Formula; System; Method; Remark; Log10 of the rate per bond in s⁻¹ (in equilibrium with the gas at 1 bar, 400 °C); Log10 of the rate per bond in s⁻¹ (in equilibrium with the gas at 1 bar, 900 °C)
amorphous Si:H at 10 at.% H concentration (cell composition H12Si108); reaction Si-Si + H2O → Si-OH + H-Si of one molecule with one Si-Si bond, reaction at one typical bond 2.37 Å long, with 4 Si around the attacked silicon and 4 Si around the outgoing one, whose remaining bonds lie 90°, 96° and 116° from the reacting bond; transition-state theory on r²SCAN+rVV10; "not checked against measurements; a learned potential made the glass; some cells of the glass have a lower form; the highest of 2 saddles; a higher saddle may lie on the way; no tunnelling or back reaction"; -15.2; -6.4